Formula	Symmetry	System	Functional	Remark	Result
Mg4ZnTe5	R3m	-	LDA	-	formation energy per atom -0.73 eV per atom
V4Se3S5	Cm	-	r2SCAN+D3(BJ)	-	density of states within about 0.4 eV of the Fermi energy 0.486 states/eV per atom; spin polarization P close to the Fermi level 65.00 %; highest Γ-point phonon frequency of the simulation cell 402.7 1/cm; highest spin magnetic moment among all atomic sites 1.194 μ_B; E<sub>mix</sub> (ref. VSe<sub>2</sub> and VS<sub>2</sub>, both R-3m) -4.209 meV/atom
Cs2SrSn2S4	C2/m	-	r2SCAN	-	electron band mass 0.45 m₀
wolframite-type indium vanadate	P2/c	-	TPSSh	-	calculated lowest direct bandgap 2.583 eV
CrRh4	I4/m	-0.5% uniaxial strain along [100]	PBEsol	-	density of states within about 0.2 eV of the Fermi energy 1.130 states/eV per atom; spin polarization P close to the Fermi level 9.93 %; highest spin magnetic moment among all atomic sites 1.527 μ_B; strain energy 0.351 meV/atom; tension-positive uniaxial stress -1.711 GPa
WNbMoAl	P4mm	-	LAK	-	average volume per atom 16.8 Å³/atom
In2Al2PSb3	P3m1	on the lattice of In2Al2PAs3	HSE06	-	density of states within about 0.2 eV of the Fermi energy 0.050 states/eV per atom
Cd3Se2Te	P3m1	+1.5% biaxial strain in the (0001) plane	r2SCAN	-	average volume per atom 31.4 Å³/atom
cesium metaphosphate	Immm	-	PBEsol	-	highest Γ-point phonon frequency of the simulation cell 1247 1/cm
InGa<sub>3</sub>As<sub>4</sub>	I-42m	P = 1.5 GPa	r2SCAN	-	lowest ω<sub>opt</sub>(Γ) (< 0 if imaginary) 69.61 1/cm
monoclinic CaGe<sub>2</sub>O<sub>5</sub>	-	uniaxial [010] strain of -3%	LDA	-	strain energy 8.563 meV/atom; tension-positive uniaxial stress -8.281 GPa
CaMgSi<sub>2</sub>P<sub>4</sub>	I-4	-	PBEsol	-	formation energy per atom -0.52 eV per atom
AcHgO<sub>6</sub>I	P312	(10-10) in-plane biaxial strain of +2%	r2SCAN	-	calculated VBM–CBM gap 1.99 eV
Ti<sub>4</sub>N<sub>3</sub>O	Cmmm	-	HSE06	-	average volume per atom 9.4 Å³/atom
Cu<sub>2</sub>HfSTe<sub>2</sub>	C2/m	-	r2SCAN	without LO-TO splitting	maximum zone-center phonon frequency (no LO-TO splitting) 300 1/cm
Zn<sub>3</sub>Hg<sub>3</sub>Se<sub>2</sub>S<sub>4</sub>	Cm	-	OFR2	doubtful: it includes the strain energy of another functional's geometry	formation energy per atom -0.50 eV per atom